Crystal & Case & Theory & Remark & Result \\
\hline
thermal ALD of MoSi2 on Mo/Si-terminated tetragonal MoSi2(110) from Mo(CO)6, then Si2H6 & doses: 10 Pa for 2 s then 100 Pa for 10 s, with 5 s purges & a mean-field microkinetic model on r²SCAN+rVV10//rev-vdW-DF2 (worse than guessing on published processes) & this model missed its lab check; growth from the precursor alone may be false; the model has no sink for the precursor's carbon, so any that stays limits growth; self-limited growth, with solid SiC favoured; the precursor alone deposits more if its residues can form a compound; not yet steady; growth that counts as self-limited may still rise with the dose & net Mo growth per cycle (400 °C) 28 atoms/nm²; net Si growth per cycle (400 °C) 56 atoms/nm² \\
thermal ALD of Mo on Mo(111) using MoO$_{2}$Cl$_{2}$ and N$_{2}$H$_{4}$ & doses: 10 Pa for 2 s then 100 Pa for 10 s, with 5 s purges & a mean-field microkinetic model on RPBE//rev-vdW-DF2 (worse than guessing on published processes) & this model missed its lab check; a real surface may go on oxidising; saturation is unsure, as dense layers rebuild the surface; no growth of Mo; that may be false, as this functional puts deposition too far uphill & net Mo growth per cycle (400 °C) 0.00 atoms/nm² \\
thermal ALD of Mo2N on Mo/N-terminated β-Mo2N(001) from Mo(C6H6)2, then (CH3)2NNH2 & doses: 10 Pa for 2 s then 100 Pa for 10 s, with 5 s purges & a mean-field microkinetic model on RPBE//rev-vdW-DF2 (worse than guessing on published processes) & this model missed its lab check; the model lacks some of a nitride's states, so a lack of growth may be false; the model has no sink for the precursor's carbon, so any that stays limits growth; saturation is unsure, as dense layers rebuild the surface; no growth of Mo2N, with solid Mo2C favoured; that may be false, as this functional puts deposition too far uphill & net Mo growth per cycle (100 °C) 0.00 atoms/nm²; net N growth per cycle (100 °C) 0.00 atoms/nm² \\